DFT results

Calculations on ZrTlCsF6 (P312, no. 149) with PBEsol yield an electron effective mass of 1.37 electron masses.
Calculations on GeBiTe2Se (C2) (+1% biaxial strain in the (001) plane, other dimensions held) with HSE06+D3(BJ) (remark: without LO-TO splitting) yield a highest zone-center phonon of 311 cm⁻¹.
Calculations on Ir3Fe (P4/mmm, no. 123) (under biaxial strain of +2.4% in the (110) plane) with TM yield a density of states within about 0.4 eV of the Fermi level of 1.062 states/eV per atom, a largest spin moment on one atom of 2.807 μB, an energy relative to the unstrained cell of 31.39 meV/atom and a mean in-plane stress, positive in tension of 14.73 GPa.
With HSE06, we obtain for SnCuTe2 (R-3m, no. 166) a theoretical band gap of 0.00 eV.
Calculations on Al2In2ScZr3 (I4mm, no. 107) with PBEsol yield a density of states within about 0.4 eV of the Fermi level of 0.745 states/eV per atom, a shear modulus (Hill average) of 54.15 GPa, a Young's modulus (Hill average) of 137.5 GPa, a highest zone-centre vibration of the computed cell of 313.7 cm⁻¹, an energy of mixing from Zr2InAl and Sc2InAl in the P4/mmm structure of 8.767 meV/atom and a Poisson's ratio (Hill average) of 0.270.
With LDA, we obtain for Nb2RuNiSn2 (I-42d) (remark: doubtful: it includes the strain energy of another functional's geometry) a formation energy of -0.30 eV per atom.
Calculations on BeRbCl3 (Cmc21, no. 36) (+2.4% uniaxial deformation along [001], cell otherwise fixed) with PBEsol yield a static dielectric constant of 6.1.
With r²SCAN+rVV10, we obtain for Zn3AsBrCl2 (Pm, no. 6) (remark: doubtful: it includes the strain energy of another functional's geometry) a formation energy of -0.91 eV per atom.